| Formula | System | Theory | Ta 4f7/2 core-level binding energy (CLBE, Fermi-level reference, aligned to one measured peak) [eV] | Ta 4f7/2 chemical shift referenced to the substrate's own Ta 4f7/2 line [eV] |
|---|---|---|---|---|
| bare Ta(110) | surface Ta atom (bonded to 10 Ta, and to N of the adsorbate; level with the adsorbate-free surface's top heavy atom; one of 2 alike) beside adsorbed atomic N, coverage 0.81 per nm² | RPBE ΔSCF on r2SCAN+rVV10 geometries | 22.25 | 0.69 |